Computed values

| compound | symmetry | case | theory | net magnetic moment μ [μB per atom] |
|---|---|---|---|---|
| CoFe | Pm-3m | (1 1 0)-oriented surface, 4.0 Å slab | DFT-PBEsol | 2.3 |